compound	symmetry	functional	result
BeGeN2	I-42d	PET-OMAD-S (machine-learned potential)	V/N 9.2 Å³/atom
BaMoRuAs2	I-4m2	PBEsol	bulk modulus B0 84 GPa